Calculated properties

When CdCu₂O₄ in P2/c, No. 13 is calculated with r²SCAN+rVV10, the E_form is -0.80 eV atom⁻¹.
We ran r²SCAN+rVV10 on eulytite (bismuth orthosilicate) and found that its E_form is -2.23 eV atom⁻¹.
When NiCsO₂ in Cmce, No. 64 is calculated with r²SCAN+U, the E_form is -1.20 eV atom⁻¹.
When ordered Hf₁.₅Ti₂.₅N₅ in C2/m, No. 12 is calculated with DFT (r2SCAN), the E_form is -1.81 eV atom⁻¹.
We ran r²SCAN+U on Ti3V2O9 in C2/c and found that its E_form is -3.01 eV atom⁻¹.
We ran r²SCAN+rVV10 on tin monoxide in Pmn2₁, No. 31 and found that its E_form is -1.33 eV atom⁻¹. Measurements on SnO (P4/nmm) find a formation enthalpy of -280.7 kJ/mol (298 K).
When yttrium indium oxide in R3̄, No. 148 is calculated with HSE06+D3, the E_form is -2.71 eV atom⁻¹.
We ran DFT (r2SCAN) on NiCo₂Fe in Fm3̄m, No. 225 and found that its E_form is -0.02 eV atom⁻¹.
When strontium metaborate in R3̄c, No. 167 is calculated with r²SCAN+rVV10, the E_form is -2.93 eV atom⁻¹.
We ran DFT (r2SCAN) on Zn₅V₃Nb₂Ti₂ in P6̄m2, No. 187 and found that its E_form is -0.16 eV atom⁻¹.
When Ca4YScN4 in P3m1 is calculated with DFT (r2SCAN), the E_form is -1.31 eV atom⁻¹.
We ran r²SCAN+rVV10 on NaLi2Bi in Fm-3m and found that its E_form is -0.60 eV atom⁻¹.
We ran vdW-DF-cx on Al₄Zr₂C₅ in R3̄m, No. 166 and found that its E_form is -0.46 eV atom⁻¹.
We ran DFT (r2SCAN) on NaBaBr3 in Pnma and found that its E_form is -2.22 eV atom⁻¹.
We ran r²SCANh on Ni₂LaSrO₆ in Fm3̄m, No. 225 and found that its E_form is -2.17 eV atom⁻¹.
When RaNiO3 in P63/mmc is calculated with r²SCAN+U, the E_form is -1.82 eV atom⁻¹.
We ran r²SCAN+rVV10 on tin diselenide in I4̄2d, No. 122 and found that its E_form is -0.38 eV atom⁻¹. Experimentally, SnSe2 (P-3m1) has a formation enthalpy of -121.34 kJ/mol, or -0.41919 eV/atom.
When MnReTa₂ in Fm3̄m, No. 225 is calculated with DFT (r2SCAN), the E_form is -0.29 eV atom⁻¹.
We ran rev-vdW-DF2 on BiSbAsTe₃SI in R3m, No. 160 and found that its E_form is -0.19 eV atom⁻¹.
When Cs2CaSnCl6 in P4 is calculated with r²SCAN+rVV10, the E_form is -2.18 eV atom⁻¹.
We ran DFT (r2SCAN) on Ir8ZnAl7 in Pm-3m and found that its E_form is -0.97 eV atom⁻¹.
When AuIr₉Zr₆Hf₄Ge₂Sb₈ in Cm, No. 8 is calculated with r²SCAN+rVV10, the E_form is -0.99 eV atom⁻¹.
When iridium monoboride in F4̄3m, No. 216 is calculated with r²SCAN+rVV10, the E_form is 0.06 eV atom⁻¹.
We ran DFT (r2SCAN) on AlFe₂MgN₄ in I4̄, No. 82 and found that its E_form is -0.57 eV atom⁻¹.